Calculated properties

[DFT-HSE06] (010) RhBi2 surface in #14, t_film = 10.2 Å (remark: doubtful: it includes the strain energy of another functional's geometry): surface formation energy = 0.80 J m⁻²
[DFT-PBEsol] LuH2Br, V_Br (q = 0) center in a sheet, 32-atom supercell: E_vac − E_CBM = 3.53 eV